DFT results

GGA-PBEsol predicts that CdZn$_{7}$Pt [Fmm2] (remark: without LO-TO splitting) has a highest zone-center phonon frequency of 188 cm⁻¹.
PET-OMat-S (machine-learned potential) gives In$_{2}$Ir$_{4}$WMo [P4/mmm] (remark: without LO-TO splitting) a highest zone-center phonon frequency of 228 cm⁻¹.
PET-OMat-S (machine-learned potential) gives L12 Co$_{3}$Pt (remark: without LO-TO splitting) a highest zone-center phonon frequency of 215 cm⁻¹.
PET-OMat-S (machine-learned potential) gives Ti2Pt8Zn3InGa2 [I4/mmm] (remark: without LO-TO splitting) a highest zone-center phonon frequency of 254 cm⁻¹.
Stillinger-Weber (force field) gives Hg$_{3}$S$_{2}$Se [P6$_{3}$mc] (remark: without LO-TO splitting) a highest zone-center phonon frequency of 343 cm⁻¹.
GAM predicts that Cu$_{2}$YLaO$_{4}$ [P-3m1] (remark: without LO-TO splitting) has a highest zone-center phonon frequency of 651 cm⁻¹.
DFT-LDA gives HgPb$_{3}$S$_{4}$ [P4/mmm] (remark: without LO-TO splitting) a highest zone-center phonon frequency of 272 cm⁻¹.
SevenNet-0 (machine-learned potential) gives V5Ta [P-62m] (remark: without LO-TO splitting) a highest zone-center phonon frequency of 188 cm⁻¹.